First-principles data

formula	method	remark	result
Ti(0001) on YScO₃(100)	r2SCAN+rVV10	-	shortest film–substrate distance 1.90 Å; interface dipole barrier 2.24 eV
MgTiO₃(101̄4) on Al₂Ge₂O₇(100)	r2SCAN+rVV10	-	work of separation per unit area 1.29 J/m2; shortest film–substrate distance 1.75 Å; interface dipole barrier -1.82 eV
CsCl-type CoTi	r2SCAN	-	magnetic moment 0.45 μB/atom
P63/mmc BaAgP(10-10) on F-43m InP(110)	r2SCAN+rVV10	-	work of separation per unit area 0.733 J/m2; shortest film–substrate distance 2.31 Å; interface dipole barrier -0.692 eV
NaYS₂(0001) on a Ta₃N₅(001) substrate	r2SCAN+rVV10 with HSE06 band edges	-	barrier height for holes going from the film to the substrate -0.809 eV; barrier height for electrons going from the substrate to the film 0.137 eV
amorphous Ti0.6La0.4O1.54N0.17 on 4H-SiC	dielectric-dependent PBE0	a learned potential made the glass	calculated gate dielectric bandgap 4.45 eV
RuSe₂(100) on KN₃(001)	r2SCAN+rVV10	-	work of separation per unit area 0.847 J/m2; shortest film–substrate distance 2.35 Å; interface dipole barrier 0.373 eV
vertical YOI/WSe₂ heterostructure of monolayers	r2SCAN+rVV10 with HSE06 band edges	-	barrier height for electrons going from the bottom layer to the top layer 1.10 eV
MgAl₂O₄(100) with an YSe(100) overlayer	r2SCAN+rVV10 with HSE06 band edges	this method failed a lab check: a barrier's change between two metals on one substrate	ΦBn 2.50 eV; ΦBp 4.77 eV
TlF(100) on NdN(100)	r2SCAN+rVV10	-	work of separation per unit area 0.434 J/m2; shortest film–substrate distance 3.66 Å; interface dipole barrier 0.177 eV
CdTe(110) on a Zr₃GeO₈(101) substrate	r2SCAN+rVV10 with HSE06 band edges	-	barrier height for holes going from the film to the substrate 2.67 eV; barrier height for electrons going from the substrate to the film -1.75 eV
Re(101̄0) on SrAl₄O₇(100)	r2SCAN+rVV10	-	shortest film–substrate distance 2.11 Å; interface dipole barrier 2.56 eV